| Formula | Space group | Method | Result |
|---|---|---|---|
| Y2ScZn3 | P4/mmm | r²SCAN | average partial charge on yttrium by Bader partitioning 1.48 e; average partial charge on scandium by Bader partitioning 1.45 e; average partial charge on zinc by Bader partitioning -1.47 e |
| Pd6PtAg2 intermetallic | C2/m | r²SCAN | average partial charge on palladium by Bader partitioning -0.01 e; average partial charge on platinum by Bader partitioning -0.21 e; average partial charge on silver by Bader partitioning 0.13 e |
| Sc6TeSe2S3 | C2/m | r²SCAN | average partial charge on scandium by Bader partitioning 1.58 e; average partial charge on tellurium by Bader partitioning -1.32 e; average partial charge on selenium by Bader partitioning -1.44 e; average partial charge on sulfur by Bader partitioning -1.76 e |
| cesium platinum sulfide (CsPtS2) | Cmcm | r2SCAN+rVV10 | average partial charge on cesium by Bader partitioning 0.84 e; average partial charge on platinum by Bader partitioning 0.28 e; average partial charge on sulfur by Bader partitioning -0.56 e |
| C17H18O3 | P-1 | r2SCAN+rVV10 | average partial charge on carbon by Bader partitioning 0.15 e; average partial charge on hydrogen by Bader partitioning 0.05 e; average partial charge on oxygen by Bader partitioning -1.19 e |
| TmMnGe | P-62m | r²SCAN | average partial charge on thulium by Bader partitioning 1.50 e; average partial charge on manganese by Bader partitioning 0.19 e; average partial charge on germanium by Bader partitioning -1.69 e |
| Ca6 Cl2 H1 N3 | P-3m1 | r²SCAN | average partial charge on calcium by Bader partitioning 1.43 e; average partial charge on nitrogen by Bader partitioning -2.02 e; average partial charge on hydrogen by Bader partitioning -0.81 e; average partial charge on chlorine by Bader partitioning -0.86 e |
| YBi5 intermetallic | Cmmm | r2SCAN+rVV10 | average partial charge on yttrium by Bader partitioning 1.55 e; average partial charge on bismuth by Bader partitioning -0.31 e |
| magnesium manganese iodide (Mg3MnI8) | R-3m | r2SCAN+U+rVV10 | average partial charge on magnesium by Bader partitioning 1.68 e; average partial charge on manganese by Bader partitioning 1.22 e; average partial charge on iodine by Bader partitioning -0.78 e |
| V6NiPt intermetallic | Pm-3 | r²SCAN | average partial charge on vanadium by Bader partitioning 0.63 e; average partial charge on nickel by Bader partitioning -1.44 e; average partial charge on platinum by Bader partitioning -2.35 e |
| thallium neptunium chloride (TlNp2Cl7) | C2/m | r2SCAN+U | average partial charge on thallium by Bader partitioning 0.83 e; average partial charge on neptunium by Bader partitioning 2.13 e; average partial charge on chlorine by Bader partitioning -0.73 e |
| CaRu2Ga3 intermetallic | P6/mmm | r²SCAN | average partial charge on calcium by Bader partitioning 1.40 e; average partial charge on ruthenium by Bader partitioning -0.78 e; average partial charge on gallium by Bader partitioning 0.05 e |